DFT results

| Compound | Method | Remark | Result |
|---|---|---|---|
| Pnma Ca2GeO4 (100) on a P4_2/mnm TiO2 (101) substrate | r²SCAN+rVV10 with HSE06 band edges | - | VBM of Ca2GeO4 relative to TiO2 -0.759 eV; CBM of Ca2GeO4 relative to TiO2 1.32 eV |
| P212121 BaSiO3(001) on P42/mnm TiO2(110), fit 2 | r²SCAN+rVV10 | - | W_sep 0.836 J/m2; minimum atom–atom distance between film and substrate 1.90 angstrom; interface dipole (ID) -2.47 eV |
| I4/mmm TaNi2 (110)/Fm-3m MgSe (100) | r²SCAN+rVV10 | - | minimum atom–atom distance between film and substrate 2.57 angstrom; interface dipole (ID) 1.60 eV |
| Ag (111)/TaN (001) (rock salt type) | r²SCAN+rVV10 | - | Young–Dupré contact angle 57.9 degrees; interface distance d_int 2.64 angstrom |
| junction between Ga0.8125Al0.1875N and Ga0.3125Al0.6875N on a (0001) Ga0.8125Al0.1875N substrate | HSE06 + spin-orbit coupling | this method failed a lab check: barrier for holes | VBM of Ga0.8125Al0.1875N relative to Ga0.3125Al0.6875N 0.321 eV |
| Fm-3m NaCl(110) on F-43m Li2AgSb(110), fit 2 | r²SCAN+rVV10 with HSE06 band edges | - | VBM of NaCl relative to Li2AgSb -4.90 eV; CBM of NaCl relative to Li2AgSb 1.12 eV |
| amorphous Hf0.6Ga0.4O1.8 deposited on 4H-SiC | dielectric-dependent PBE0 | a learned potential made the glass | theoretical forbidden gap width of the dielectric 5.78 eV |
| Cmcm ZrSi2 (021)/F-43m InP (110), fit 2 | r²SCAN+rVV10 | - | minimum atom–atom distance between film and substrate 2.21 angstrom; interface dipole (ID) 0.670 eV |